Calculated properties

| Formula | Space group | Theory | Logarithmic volume derivative of the magnetic moment | Bulk modulus B [GPa] |
|---|---|---|---|---|
| La6N5 | C2/m | r²SCAN | -0.28 | 91.7 |